{"formula": "interstitial H in amorphous In-Si oxide (In:Si = 14:1)", "case": "152-atom sample no. 4", "xc": "HISS", "remark": "a learned potential made the glass; not checked against measurements", "energy below the CB edge at which the formation energies of the most stable +1 site and the most stable -1 site cross (hydride only for charge -1) [eV]": -1.05, "energy of the conduction band minimum relative to the (+1/-1) transition level, between each charge state's most favourable site [eV]": -0.63}
{"formula": "hexagonal La2O3", "sg": "P-3m1", "case": "F_O-v_O associate, charge -3, spin 1, on the O site with 6 La at a mean 2.73 Å and the O site with 4 La at a mean 2.39 Å, about C1 symmetry, nucleus: La with 6 O at 2.31 to 2.72 Å and 1 F at 2.95 Å, 3.83 Å from the atom with the most spin", "xc": "r2SCAN on HSE06 geometries", "remark": "hardly checked against measurements for such a metal; the ground state is unsure; the orbital term is left out, and may be large; the isotropic part lacks core polarization", "isotropic HFCC for lanthanum-139 [MHz]": 117, "anisotropic ¹³⁹La hyperfine coupling constant b (A∥ = a + 2b) [MHz]": 11.8}
{"formula": "rocksalt MgO", "case": "v_Mg defect, net spin 2 μB at charge 0 and 1 μB at charge -1", "xc": "DD-r2SCAN", "ΔQ in the one-dimensional configuration coordinate diagram (0/-1) [amu^½ Å]": 1.70, "largest atom displacement on changing charge state, 0/-1 [Å]": 0.16}
{"formula": "BN", "sg": "F-43m", "case": "vacancy of N next to interstitial H, charge +1, spin 1/2, about C3v symmetry", "xc": "HSE06", "summed spin population Σρ(B) [electrons]": 0.71, "summed spin population Σρ(H) [electrons]": 0.17, "summed spin population Σρ(N) [electrons]": 0.13}
{"formula": "Zn/Hf co-doped rocksalt Al0.67Sc0.33N with 4.17% Zn and 4.17% Hf on the cation sites", "case": "stress-free, one quasi-random Al28Sc16Hf2Zn2N48 cell", "xc": "r2SCAN+rVV10", "effective coordination number of hafnium": 5.9, "mean bond distance of Hf to its bonded neighbours [Å]": 2.151, "effective coordination number of nitrogen": 5.8, "mean bond distance of N to its bonded neighbours [Å]": 2.111}
{"formula": "non-crystalline In-Zn oxide of metal composition In:Zn = 1:2", "case": "O atom (bonded to 1 In and 3 Zn; to 4 Zn without the defect; 3.24 Å from the defect) at interstitial H (charge -1; as a hydroxyl; nearest metals Zn at 2.4 Å, Zn at 2.4 Å, In at 2.6 Å, In at 2.7 Å and Zn at 2.7 Å)", "xc": "r²SCAN", "remark": "not checked against measurements; a learned potential made the glass; it may ionize in a larger cell; metals trap two of the electrons, and in HSE06 such forms are almost never as stable as charge +1; includes a lasting rearrangement of the glass; without the cell's charged background, about 0.2 eV higher per unit of positive charge; with the core hole its sign may differ", "initial-state O 1s core-level binding energy shift relative to the O average in the defect-free film [eV]": -0.42, "O 1s binding energy shift in the initial-state approximation, relative to the same atom without the defect [eV]": -0.16}
{"formula": "slab model of the orthorhombic Pca21 HfO2 (100) surface (free-standing, 6 cation layers)", "case": "polar axis c, 1×2 cell, bare, doped with 1 Ce for Hf per 51 Å² cell, dopants in the outermost cation layer", "xc": "LDA on r2SCAN+rVV10 geometries", "remark": "the same calculation in r2SCAN+rVV10 missed its lab check; includes a lasting rearrangement of the host", "ΔE_seg(Ce) relative to the middle of the film, < 0 if favorable [eV per Ce]": -1.068}
{"formula": "a C dangling bond (backed by three C) near the interface of SiO2 on diamond(111)", "case": "0.7 Å into the diamond from interface 2, total charge 0, reaction: C• + H2 → C-H + H", "xc": "LC-ωPBE", "remark": "one path at one site in one model; not checked against measurements", "EIS relative to neutral DB + H2(g) [eV]": 0.18, "transition-state energy relative to the isolated neutral dangling bond and gas-phase H2 [eV]": 0.73, "final-state energy relative to the isolated neutral dangling bond and gas-phase H2 [eV]": 0.04, "reaction energy from isolated reactants to isolated products [eV]": -0.07}
{"formula": "polar α-In2Se3-type monolayer Ga2S3 carrying a H-WTe2 monolayer on top", "case": "1×1 on 1×1 cells, the polar layer strained to fit, the polar layer's dipole towards H-WTe2, which lies on its fourfold side", "xc": "optB86b-vdW", "remark": "not checked against measurements; sensitive to the choice of valence shells", "interlayer adhesion energy [meV/Å²]": 22.40, "distance from the top atomic plane of the lower layer to the bottom atomic plane of the upper layer [Å]": 3.290}
{"formula": "HfO2", "sg": "Pca2_1", "case": "Mg_Hf-N_O associate, charge +2, spin 1/2, on the O site with 3 Hf at a mean 2.10 Å, about C1 symmetry, nucleus: Hf with 6 O at 2.05 to 2.22 Å and 1 N at 2.31 Å, 2.31 Å from the atom with the most spin", "xc": "HSE06", "remark": "the electron may be partly the host's own; the isotropic part lacks core polarization", "A_iso(¹⁷⁷Hf) [MHz]": -7.38, "¹⁷⁷Hf anisotropic hyperfine parameter b (A∥ = a + 2b) [MHz]": 1.10}
{"formula": "AlRu", "sg": "Pm-3m", "case": "interstitial C paired with Cu substituting for Ru, CsCl type structure, 108-site supercell, 3.73 Å apart, sharing 1 host neighbour, C beside 2 Al and 4 Ru", "xc": "r²SCAN", "excess relaxation volume of the pair over the two separated defects combined [Å3]": -0.1, "max. displacement of a matrix atom [Å]": 0.43, "q_Bader(Cu) [e]": -0.84, "d_min(Cu-Al) [Å]": 2.46, "distance of the copper atom from its nominal lattice position [Å]": 0.08, "q_Bader(C) [e]": -1.54}
{"formula": "aqueous [Zn(C7H3NO4)(H2O)4]", "case": "octahedral, singlet, ligand bound by 1 carboxyl O and 1 ring N; ligand, in any protonation state: dipicolinate", "xc": "ωB97M-V/SMD//B3LYP-D4 with no outer waters", "ligand carboxyl O–Zn Wiberg bond order": 0.13, "Wiberg bond index (WBI) for Zn–N(ligand ring)": 0.13, "smallest Zn–O(water) Wiberg bond index (WBI)": 0.09, "highest Wiberg bond index (WBI) between Zn and a coordinated water molecule": 0.11}
{"formula": "N2H4 adsorbate on Ru(0001) predosed with 1.3 dmpd per square nanometre", "case": "1.59 nm² cell, dmpd: 2,4-dimethylpentadienyl", "xc": "RPBE//rev-vdW-DF2", "remark": "the same calculation in rev-vdW-DF2 missed its lab check on clean surfaces; the clean surface's cell may differ in width", "change in E_ads with respect to the pristine surface (positive = less strongly bound) [eV]": 0.35}
{"formula": "elementary step CH3CH2CH2CH3* + * → CH3CH2CH2CH2* + H* on Ir(100)", "xc": "harmonic transition-state theory on RPBE//rev-vdW-DF2", "remark": "the reactant is unbound in this method, so this means little", "log10 of the forward rate constant in s⁻¹ at 200 °C": 6.9, "log10 of the forward rate constant in s⁻¹ at 300 °C": 7.9, "log10 of the forward rate constant in s⁻¹ at 400 °C": 8.6}
{"formula": "hydroxylated α-Al2O3(0001) surface with 15.3 bridging OH groups per nm²", "case": "band of the Ru-C stretch of CH bonded to two C and Ru (mixed with the skeletal bend at CH bonded to two C and Ru; the higher in wavenumber of 2 such; one mode per cell) at the reacting site after the step Ru(chd)(CO)3 → Ru(chd)(CO)2* + CO (chd = 1,3-cyclohexadiene), 1.4 nm² cell", "xc": "r2SCAN+rVV10", "remark": "the product may have lower forms", "⟨d⟩ of the stretching bonds [Å]": 2.131, "Cartesian harmonic force constant k coupling the two atoms along their bond [eV/Å²]": 7.0}
{"formula": "Cl_O in amorphous In-Ga-Zn-O (In:Ga:Zn = 5:1:3)", "case": "at an O site originally bonded to Zn at 2.10 Å, In at 2.10 Å, In at 2.12 Å, In at 2.33 Å, Fermi level at the conduction band minimum, against ½Cl2 and ½O2", "xc": "DD-PBE0", "remark": "a learned potential made the glass; not checked against measurements; one site in one model; includes a lasting rearrangement of the glass", "defect formation energy E^f[X^q] for q = +1 [eV]": 1.50}
{"formula": "3C-SiC(001)-2×1 surface, H-covered apart from the reacting site", "case": "band of the bend of SiH bonded to two C and Si (the lower in wavenumber of 2 such; one mode per cell) beside the reacting site before the step C2H2(g) → C2H2* (at the two atoms of one dimer (bare Si and bare Si)), 1.5 nm² cell", "xc": "PBEsol", "remark": "less sure, as it couples to atoms that were held", "wave number (harmonic) [cm^-1]": 593}
{"formula": "one additional Br atom incorporated in an amorphous WN matrix", "case": "in one cell, at the most stable site, with nearby atoms W 2.62, W 2.65, N 2.77, N 2.97, W 2.99, W 3.03, W 3.06, W 3.10, W 3.26, W 3.27 Å away, without zero-point energy", "xc": "RPBE on rescaled r2SCAN geometries", "remark": "not checked against measurements; the glass itself settled at a site, which makes this unsure; a most stable site has a host atom moved to another place, and a lower one may have been missed; a learned potential made the glass", "solution energy E_sol at the lowest-energy site (per atom, referenced to Br2 gas) [eV]": 0.19}
{"formula": "amorphous ZrF4", "case": "reaction Zr* + 4 F* + 4 Si(CH3)3(OCH3)(g) → Zr vacancy + Zr(OCH3)4(g) + 4 SiF(CH3)3(g) at a top Zr atom (originally bonded to 6 F), 1.39 nm² cell", "xc": "rev-vdW-DF2//r2SCAN+rVV10", "remark": "r2SCAN+rVV10 missed its lab check on which materials etch; one site of one small amorphous model", "ΔE_overall per atom removed [eV]": 2.19}
{"formula": "aqueous conversion of [MoO(C3H2O4)(H2O)3] (distorted octahedral, singlet, ligand bound by 2 carboxyl O) to [Mo(C3H2O4)(OH)2(H2O)2] (octahedral, triplet, ligand bound by 2 carboxyl O)", "case": "balanced by liquid water; ligand, in any protonation state: malonate", "xc": "r2SCAN-D4/SMD//B3LYP-D4 with no outer waters", "remark": "not checked against measurements", "standard Gibbs energy difference (products − reactants) at 25 °C [kJ/mol]": -28.2}
{"formula": "solid Ca(C9H18N)2(tmeda) (C9H18N has SMILES CC1(C)CCCC(C)(C)[N-]1)", "case": "molecular crystal, space group C2/c, 2 formula units per primitive cell", "xc": "r2SCAN+rVV10//rev-vdW-DF2", "remark": "the same calculation in rev-vdW-DF2 missed its lab check on differences between like compounds", "magnitude of the static lattice energy (vibrations neglected) [kJ/mol]": 161.0, "ΔH_subl at 298 K (est., static energy less 2RT) [kJ/mol]": 156.0}
{"formula": "Al diffusion along the coincidence interface of Cu(111) with Al-terminated α-Al2O3(0001)", "case": "matched at 13:4 surface cells, rotated by 13.9°, Al2O3 strained by -4.2% and -4.2%", "xc": "r²SCAN", "remark": "this method missed its lab check; an idealized interface; the cell's two interfaces act on each other across the thin layer", "ΔE_sub of Al relative to the most stable Al state there [eV]": 0.09, "relative stability of the Al interstitial/interstitialcy (energy above the lowest-energy Al state there) [eV]": 0.94}
{"formula": "gas-phase ligand exchange Sc(MeCp)3 + AlCl3 → Sc(MeCp)2Cl + Al(MeCp)Cl2", "xc": "PW6B95-D3(BJ)//ωB97X-D3(BJ)", "remark": "not checked against measurements", "ΔHr(T = 298 K) [kJ/mol]": -53.3}
{"formula": "the reaction SiCH3* + H* → CH4* + Si* on Si/Ti-terminated C54-TiSi2(131) (axes a < b < c)", "xc": "RPBE//rev-vdW-DF2", "reaction barrier referenced to the separately adsorbed reactants [eV]": 2.12}
{"formula": "non-crystalline Ga-Zn oxide of metal composition Ga:Zn = 1:1", "case": "O atom (bonded to 2 Ga and 1 Zn; 2.97 Å from the defect) at an O vacancy holding two H (charge 0; as two H on metals; the missing O was bonded to 2 Ga and 1 Zn; nearest metals Ga at 1.7 Å, Ga at 2.9 Å, Ga at 3.1 Å, Zn at 3.6 Å and Ga at 3.7 Å)", "xc": "r²SCAN", "remark": "not checked against measurements; a learned potential made the glass; includes a lasting rearrangement of the glass; with the core hole its sign may differ", "initial-state O 1s core-level binding energy shift relative to the O average in the defect-free film [eV]": -0.29, "O 1s binding energy shift in the initial-state approximation, relative to the same atom without the defect [eV]": -0.15}
{"formula": "gas-phase reaction cyclo[C(CHCHO)CHCHCHCH] → cyclo[C(CHCO)CHCHCHCH] + H", "xc": "a collision-limit estimate on r2SCAN-D4//PBE0-D3(BJ) with Lindemann falloff", "remark": "not checked against measurements", "log10 of the upper-bound rate coefficient in s⁻¹ (300 °C, 100 Pa N2 buffer gas)": -8.9}
{"formula": "c-Si", "case": "Au_Si-Li_i associate, charge -1, Cs but nearly C3v symmetry", "xc": "r²SCAN", "length of the Li–Au bond at the defect center in a supercell of 64 lattice sites with single-k-point sampling [Å]": 2.433, "net μ_spin [μ_B]": 1}
{"formula": "Rh(111) (clean surface)", "case": "ordered monolayer of the carboxylic acid C7HF5O2 (R-COOH → RCOO* + ½ H2, R = pentafluorophenyl), 4.02 molecules per nm², 2 per cell", "xc": "rev-vdW-DF2", "remark": "this kind of calculation missed its lab check; such changes were mostly too negative", "work function shift relative to the uncoated surface [eV]": 0.09}
{"formula": "Cl on the Cu site at the metastable symmetric Σ5 [001] tilt boundary with (310) boundary plane in θ-CuAl2", "case": "one solute atom per 0.91 nm²", "xc": "PBEsol", "remark": "not checked against measurements; a lower structure may exist; may depend strongly on the coverage; the solute relaxes over 1 Å off that site", "segregation energy from its most stable form, off the lattice sites beside an empty Cu site, in bulk CuAl2 (negative if bound) (most stable site) [eV]": -1.74}
{"formula": "additional hafnium atom in the amorphous W4N matrix", "case": "relaxed from the largest voids, mean over sites", "xc": "RPBE on r2SCAN geometries", "remark": "the same calculation in r2SCAN missed its lab check; a learned potential made the glass; the glass settled further at some sites; single hops understate the barrier to diffusion", "minimum migration energy for one hop [eV]": 2.93, "E_sol(TS) of the lowest-barrier hop, ref. bulk Hf [eV]": 2.91}
{"formula": "wurtzite GaN co-doped with Be (25% of cation sites) and Si (25% of cation sites)", "case": "stress-free, one quasi-random Ga24Be12Si12N48 cell", "xc": "r2SCAN+rVV10", "mean bond distance of N to its bonded neighbours [Å]": 1.832}
{"formula": "TaCl5 on fluorinated anatase TiO2(101) (5.2 terminal and 5.2 bridging F per nm²)", "case": "coverage 0.86 per nm², intact", "xc": "r2SCAN+rVV10", "E_def(surface) [eV]": 0.14, "E_def(adsorbate) [eV]": 0.24, "E_int between the deformed adsorbate and surface [eV]": -1.07, "change in nonlocal dispersion energy on adsorption [eV]": -0.44, "adsorption-induced change in zero-point energy [eV]": 0.02, "top harmonic vibrational wavenumber of the adsorbate [cm^-1]": 417}